First-principles data

Task: estimate the r2SCAN shifted to the HSE06 gap + SOC result for AuBiS2 [No. 166].
Answer: refractive index at 589 nm (across c) 3.95 and refractive index at 589 nm (along c) 4.27

Q: What does r²SCAN give for RuTa2W2 [No. 139]?
A: The states at Fermi level with spin-orbit coupling is 0.63 per eV per atom and the cohesive energy with spin-orbit coupling is 7.51 eV/atom.